{"formula": "hexagonal C2SbSc4Te", "sg": "P-6m2, No. 187", "xc": "SevenNet-0 (machine-learned potential)", "remark": "without LO-TO splitting", "highest optical phonon frequency at Γ [cm⁻¹]": 429}
{"formula": "monoclinic C3N6Y2", "sg": "C2/m, No. 12", "case": "-1.5% biaxial strain in the (001) plane", "xc": "PET-OMAD-S (machine-learned potential)", "remark": "without LO-TO splitting", "highest optical phonon frequency at Γ [cm⁻¹]": 2098}
{"formula": "rhombohedral BiO6SbSr2", "sg": "R-3, No. 148", "case": "at 2 GPa", "xc": "r2SCAN", "remark": "without LO-TO splitting", "highest optical phonon frequency at Γ [cm⁻¹]": 697}
{"formula": "trigonal Ag2Cu2MgSr", "sg": "P-3m1, No. 164", "case": "on the lattice of SrMgCu2Zn2", "xc": "HSE06", "remark": "without LO-TO splitting", "highest optical phonon frequency at Γ [cm⁻¹]": 220}
{"formula": "Cu2Sb-type AlGeMn", "sg": "P4/nmm, No. 129", "case": "at 5 GPa", "xc": "HSE06", "remark": "doubtful; without LO-TO splitting", "highest optical phonon frequency at Γ [cm⁻¹]": 352}
{"formula": "monoclinic V2W", "sg": "C2/m, No. 12", "xc": "r2SCAN", "remark": "without LO-TO splitting", "highest optical phonon frequency at Γ [cm⁻¹]": 287}
{"formula": "CSi3", "sg": "P-6m2", "case": "+2.25% biaxial strain in the (0001) plane, other dimensions held", "xc": "PBEsol", "remark": "without LO-TO splitting", "highest optical phonon frequency at Γ [cm⁻¹]": 724}
{"formula": "tetragonal HfInZnZr", "sg": "I4/mmm, No. 139", "case": "at 5 GPa", "xc": "HSE06", "remark": "without LO-TO splitting", "highest optical phonon frequency at Γ [cm⁻¹]": 221}